Sn3Si2CGe4 (100) surface (Imm2, orthorhombic), 4.0 Å thick film; DFT (PBEsol); calculated lowest direct bandgap 0.447 eV